Computed values

PBEsol predicts that a neutral Tl-on-Y antisite in Tl₂ScYTe₄ (space group P2/m, #10) (32-atom supercell, referenced to the pure elements) has a defect formation energy of 3.86 eV.
HSE06 gives a neutral vacant Zn site (site 4 of 4) in Zn₈CuHf₃ (space group Cm, #8) (36-atom supercell, referenced to the pure elements) (remark: doubtful: it includes the strain energy of another functional's geometry) a defect formation energy of 0.89 eV.
AM05 gives a neutral vacant Al site (site 5 of 5) in Al₅As₂Sb₃ (space group R3m, #160) (40-atom supercell, referenced to the pure elements) (remark: doubtful: it includes the strain energy of another functional's geometry) a defect formation energy of 2.35 eV.
r2SCAN+rVV10 gives a neutral C interstitial in V5Co (space group Cmmm) (36-atom cell, Co-rich) a defect formation energy of -0.82 eV.
LDA predicts that a neutral vacant Ac site in YAcNa₂Se₄ (space group P2/m, #10) (32-atom supercell, referenced to the pure elements) (remark: doubtful: it includes the strain energy of another functional's geometry) has a defect formation energy of 8.86 eV.
HSE06 predicts that a neutral vacant Se site (site 1 of 2) in RhCsSe₂ (space group R3m, #160) (28-atom supercell, referenced to the pure elements) (remark: doubtful: it includes the strain energy of another functional's geometry) has a defect formation energy of 3.02 eV.
PET-OMat-S (machine-learned potential) predicts that a neutral vacant Zr site in AlCo₂Zr₂ (space group Immm, #71) (30-atom supercell, referenced to the pure elements) has a defect formation energy of 3.25 eV.
HSE06 predicts that a neutral vacant Rb site (4-fold site) in NiRb₄O₄ (space group C2/m, #12) (36-atom supercell, referenced to the pure elements) (remark: doubtful: it includes the strain energy of another functional's geometry) has a defect formation energy of 2.22 eV.
N12 gives a neutral Cr-on-Pt antisite (12-fold site) in Pt₅CrP (space group P4/mmm, #123) (28-atom supercell, referenced to the pure elements) (remark: doubtful: it includes the strain energy of another functional's geometry) a defect formation energy of 0.39 eV.
HSE06 predicts that a neutral Si-on-Cd antisite (site 1 of 2) in Cd₄GeSiO₈ (space group P2/m, #10) (28-atom supercell, referenced to the pure elements) (remark: doubtful: it includes the strain energy of another functional's geometry) has a defect formation energy of 0.64 eV.
PBEsol gives a neutral vacant Al site (5-fold site) in Al₃Zn₄La₂Si (space group P4̄m2, #115) (40-atom supercell, referenced to the pure elements) (remark: doubtful) a defect formation energy of 1.29 eV.
HSE06 gives a neutral vacant Ni site in NiTi₂ (space group I4/mcm, #140) (24-atom host supercell, Ni-rich regime) (remark: doubtful: it includes the strain energy of another functional's geometry) a defect formation energy of 2.09 eV.
HSE06 predicts that a neutral Ni-on-Mo antisite in NiMoB₂ (space group Pnma, #62) (32-atom supercell, referenced to the pure elements) (remark: doubtful: it includes the strain energy of another functional's geometry) has a defect formation energy of 2.23 eV.
HSE06 predicts that a neutral vacant Zn site (site 2 of 3) in Zn₅HgTe₆ (space group P4̄m2, #115) (24-atom supercell, referenced to the pure elements) (remark: doubtful: it includes the strain energy of another functional's geometry) has a defect formation energy of 3.17 eV.
PBEsol gives a neutral S-on-Ag antisite in AgLaBaS₃ (space group P2₁/m, #11) (24-atom supercell, referenced to the pure elements) a defect formation energy of 1.20 eV.
BEEF-vdW gives a neutral vacant Ga site in Ga₂MnSbO₈ (space group Cmmm, #65) (24-atom supercell, referenced to the pure elements) (remark: doubtful: it includes the strain energy of another functional's geometry) a defect formation energy of 8.59 eV.
LDA gives a neutral vacant Sb site (site 3 of 3) in Al₅GaAs₃Sb₃ (space group Pm, #6) (24-atom supercell, referenced to the pure elements) (remark: doubtful: it includes the strain energy of another functional's geometry) a defect formation energy of 3.61 eV.
PBEsol predicts that a neutral Ca interstitial in Ca3Sn (space group P63/m) (24-atom cell, Ca-rich) has a defect formation energy of 3.13 eV.
HSE06 predicts that a neutral vacant Zr site (site 1 of 2) in Zr₃Hf₄N₇ (space group C2/m, #12) (42-atom supercell, referenced to the pure elements) (remark: doubtful: it includes the strain energy of another functional's geometry) has a defect formation energy of 2.43 eV.
r²SCAN predicts that a neutral vacant Ge site (site 3 of 8) in SnGe₄ (space group Cm, #8) (30-atom host supercell, Ge-rich regime) (remark: doubtful: a label or description may not fit the structure that was computed) has a defect formation energy of 2.10 eV.
MS0 gives a neutral vacant Sr site in CaSrTe₄ (space group P4/nbm, #125) (24-atom supercell, referenced to the pure elements) a defect formation energy of 4.54 eV.
r2SCAN+D3(BJ) predicts that a neutral vacant O site in potassium dithiomolybdate (space group C2/c, #15) (28-atom supercell, referenced to the pure elements) has a defect formation energy of 4.68 eV.
r²SCAN predicts that a neutral In-on-Al antisite (site 2 of 7) in Al₇InP₆As₂ (space group Cm, #8) (32-atom supercell, referenced to the pure elements) has a defect formation energy of 0.75 eV.
r²SCAN gives a neutral Te vacancy (next to 2 Cd and 2 Mg) in MgCd2HgTe4 (space group Amm2) (32-atom cell, from the pure elements) a defect formation energy of 3.16 eV.
r²SCAN gives a neutral vacant Mn site (9-fold site) in Mn₂Ca₂O₂SSe (space group P1, #1) (32-atom supercell, referenced to the pure elements) a defect formation energy of 3.51 eV.
PBEsol gives a neutral Ba vacancy in BaSnO3 (space group R-3) (40-atom cell, from the pure elements) a defect formation energy of 7.81 eV.
r2SCAN+SOC predicts that a neutral vacant Cu site (next to 2 Au and 6 Sn) in Sn₆InCu₃Au₂ (space group P3̄m1, #164) (36-atom supercell, referenced to the pure elements) (remark: doubtful: it includes the strain energy of another functional's geometry) has a defect formation energy of 0.16 eV.
SevenNet-0 (machine-learned potential) gives a neutral P vacancy (site 5 of 5) in Ga8P5As3 (space group R3m) (48-atom cell, from the pure elements) a defect formation energy of 2.50 eV.
r²SCAN gives a neutral vacant F site (4-fold site) in CdKCs₂F₆ (space group C2/m, #12) (30-atom supercell, referenced to the pure elements) (remark: doubtful) a defect formation energy of 0.64 eV.
r2SCAN+D3(BJ) predicts that a neutral vacant S site (site 2 of 2) in GaIn₅Se₄S₂ (space group P3m1, #156) (36-atom supercell, referenced to the pure elements) has a defect formation energy of 2.91 eV.
HSE06 gives a neutral Cd interstitial in CsScCdCl6 (space group P312) (27-atom cell, from the pure elements) a defect formation energy of 1.23 eV.
MACE-MPA-0 (machine-learned potential) predicts that a neutral Ni-on-Zr antisite (11-fold site) in Ni₂Pd₂TiZr₂As₄ (space group P1, #1) (33-atom supercell, referenced to the pure elements) has a defect formation energy of 2.62 eV.